DFT results

compound  system  functional  remark  result
a-SiO2 with an OH site density of 4.1 sites/nm²  reaction O-H* + MoCl5 → O-MoCl4* + HCl at a full inhibitor layer of bis(dimethylamino)dimethylsilane (bound by SiMe2(NMe2)2 + H* → SiC4H12N* + C2H7N; 2.1 per nm²), 1.45 nm² slab cell, gas phase at 10 Pa  transition-state theory on HSE06-D3(BJ)//r2SCAN+rVV10  not checked against measurements; its electronic state is in doubt; one patch of a glass that a learned potential made; the slab has a lower form; with estimated vibrations  Arrhenius activation energy E_a with the adsorbed state as initial state, T = 400 °C 1.31 eV; log10 of the rate constant from the adsorbed state in s⁻¹ at 400 °C 3.4; common logarithm of the rate coefficient for the reverse process (per second) at 400 °C 10.2; log10 of the reaction probability per surface collision at 400 °C -8.0
amorphous Si3N4 surface with 4.3 NH2 nm⁻² and 4.3 NH nm⁻²  reaction N-H* + Hf(NMe2)4 → N-Hf(NMe2)3* + HNMe2 (Hf(NMe2)4 = tetrakis(dimethylamido)hafnium) at a full inhibitor layer of butanal (bound by butanal → C4H8O*; 0.9 per nm²), 1.16 nm² slab cell, gas phase at 10 Pa  transition-state theory on r2SCAN+rVV10  not checked against measurements; its edge-sharing tetrahedra may be unusually reactive; one patch of a glass that a learned potential made; the slab has a lower form; with estimated vibrations  Arrhenius activation energy E_a with the adsorbed state as initial state, T = 250 °C 0.26 eV; log10(ν / s⁻¹) of the reaction out of the adsorbed state at 250 °C 13.1; log10 of the rate constant from the adsorbed state in s⁻¹ at 250 °C 10.6; common logarithm of the rate coefficient for the reverse process (per second) at 250 °C 12.2; log10 of the reaction probability per surface collision at 250 °C -2.8
bare W(110) slab  reaction [C4H10O3P]H* + Hf(NEtMe)4 → [C4H10O3P]Hf(NEtMe)3* + HNEtMe (Hf(NEtMe)4 = tetrakis(ethylmethylamido)hafnium) at a full inhibitor layer of butylphosphonic acid (bound by BuPO3H2 → PC4H10O3* + ½ H2; 5.4 per nm²), less one molecule per cell,, 1.48 nm² slab cell, gas phase at 10 Pa  transition-state theory on r2SCAN+rVV10  not checked against measurements; a higher saddle may lie on the way; an unconfirmed saddle; the reference layer relaxed to a lower form; with estimated vibrations  Arrhenius activation energy E_a with the adsorbed state as initial state, T = 250 °C 0.84 eV; log10(ν / s⁻¹) of the reaction out of the adsorbed state at 250 °C 9.4; log10 of the rate constant from the adsorbed state in s⁻¹ at 250 °C 1.3; log10 of the reaction probability per surface collision at 250 °C -13.4